{"formula": "Rh-Ga compound RhGa₈", "sg": "#140", "case": "(001) slab", "xc": "r2SCAN", "surface energy γ [J m⁻²]": 0.7}
{"formula": "Ag₂AuGe₅P₆", "sg": "#121", "case": "(111) slab", "xc": "r²SCAN+rVV10", "remark": "may be polar", "surface energy γ [J m⁻²]": 1.1}